NbO2Br [Pnma]; r2SCAN+rVV10; theoretical Kane energy of the transition across the least direct gap: 0.00 eV
YAu2O4 [I41/a]; r²SCAN; largest atomic moment: 0.44 μB; magnetisation: 0.00 T
Sc4TaNb3O16 [Pmm2]; PBEsol; shear modulus: 90 GPa; Young's modulus: 235 GPa
HfSnO3(21-31) surface [No. 160]; r²SCAN; surface energy: 0.97 J/m²